Calculated properties

Compound & Symmetry & Method & Result \\
\hline
KBiNiBr6 & P312, no. 149 & r2SCAN+U+rVV10 & ab-plane hole mass 7.3 m0; c-axis hole effective mass 8.5 m0 \\
zircon-type europium(III) vanadate & - & r²SCAN & ab-plane hole mass 6.2 m0; c-axis hole effective mass 7.3 m0 \\
Sc2O2Se & Fddd, no. 70 & r²SCAN & mh* along b 0.46 m0; hole effective mass along the a axis 1.5 m0; c-axis hole effective mass 1.7 m0 \\
SmBrClF & R3m & r2SCAN+rVV10 & ab-plane hole mass 2.5 m0; c-axis hole effective mass 1.3 m0 \\
CaLa9Cr5Ti5O30 & P1 & r2SCAN+U & hole effective mass along the a axis 2.3 m0; effective hole mass at 14 degrees from the direction perpendicular to the a–c plane 42 m0 \\
Cs2Sc2TiS6 & C2/m, no. 12 & r2SCAN+rVV10 & mh* along b 0.43 m0; hole effective mass along the a axis 0.43 m0; out-of-plane hole effective mass (⊥ ab) 44 m0 \\
MnSc2PuO8 & Cmmm, no. 65 & r²SCAN & c-axis hole effective mass 1.2 m0; hole effective mass along the a axis 12 m0 \\
C28H12F4N4O2S2 & P-1, no. 2 & r2SCAN+rVV10 & effective mass of holes at 6° to the a-axis 2.2 m0; valence-band hole effective mass at an angle of 8° to the reciprocal axis c* 5.2 m0; effective hole mass at 14 degrees from the direction perpendicular to the a–c plane 41 m0 \\